Calculated properties

clean Ru(0001) surface, dichlorobis(cyclopentadienyl)hafnium adsorbed on a full inhibitor layer of bis(dimethylamino)dimethylsilane (bound by SiMe2(NMe2)2 → SiC6H17N2* + ½ H2; 1.9 per nm²), 1.57 nm² surface unit cell / r2SCAN+rVV10 / smallest separation between an Cl atom of the molecule and an H atom of an inhibitor: 2.76 Å / elevation of the precursor's Hf above the highest non-hydrogen atom of the undisturbed layer: 2.0 Å / Bader charge of the adsorbate: -0.03 e
clean W(110) surface, MoCl5 adsorbed on a full inhibitor layer of butyltrihydroxysilane (bound by Si(nBu)(OH)3 → SiC4H11O3* + ½ H2; 5.4 per nm²), 1.48 nm² surface unit cell / r2SCAN+rVV10 (remark: the adsorbed precursor is ionized, so this holds only at about one per cell) / smallest separation between an Cl atom of the molecule and an H atom of an inhibitor: 2.66 Å / elevation of the precursor's Mo above the highest non-hydrogen atom of the undisturbed layer: 1.9 Å / Bader charge of the adsorbate: -0.71 e
clean Mo(110) surface, MoCl5 adsorbed on a full inhibitor layer of butanal (bound by butanal → C4H7O* + ½ H2; 5.9 per nm²), 1.54 nm² surface unit cell / r2SCAN+rVV10 (remark: it binds more strongly between the inhibitors; the adsorbed precursor is ionized, so this holds only at about one per cell) / smallest separation between an Cl atom of the molecule and an H atom of an inhibitor: 2.64 Å / elevation of the precursor's Mo above the highest non-hydrogen atom of the undisturbed layer: 1.8 Å / Bader charge of the adsorbate: -0.75 e
bare (100) face of TiN, WCl5 adsorbed on a full inhibitor layer of acetylacetone (enol) (bound by Hacac → C5H7O2* + ½ H2; 3.4 per nm²), 1.78 nm² surface unit cell / r2SCAN+rVV10 (remark: the adsorbed precursor is ionized, so this holds only at about one per cell) / smallest separation between an Cl atom of the molecule and an H atom of an inhibitor: 2.63 Å / elevation of the precursor's W above the highest non-hydrogen atom of the undisturbed layer: 3.2 Å / Bader charge of the adsorbate: -0.81 e
amorphous SiO$_2$ with 4.1 OH per 100 Å² of surface, TaCl5 adsorbed on a full inhibitor layer of (dimethylamino)trimethylsilane (bound by SiMe3(NMe2) + H* → SiC3H9* + C2H7N; 2.8 per nm²), 1.45 nm² surface unit cell / r2SCAN+rVV10 (remark: one patch of a glass that a learned potential made; the slab has a lower form) / smallest separation between an Cl atom of the molecule and an H atom of an inhibitor: 2.88 Å / elevation of the precursor's Ta above the highest non-hydrogen atom of the undisturbed layer: 1.4 Å / Bader charge of the adsorbate: 0.00 e
amorphous Si$_3$N$_4$ with 4.3×10¹⁴ cm⁻² NH$_2$ and 4.3×10¹⁴ cm⁻² NH, MoCl5 adsorbed on a full inhibitor layer of octylphosphonic acid (bound by OctPO3H2 + NH2* → PC8H18O3* + NH3; 4.3 per nm²), 1.16 nm² surface unit cell / r2SCAN+rVV10 (remark: one patch of a glass that a learned potential made; the slab has a lower form) / smallest separation between an Cl atom of the molecule and an H atom of an inhibitor: 2.74 Å / elevation of the precursor's Mo above the highest non-hydrogen atom of the undisturbed layer: 0.4 Å / Bader charge of the adsorbate: -0.01 e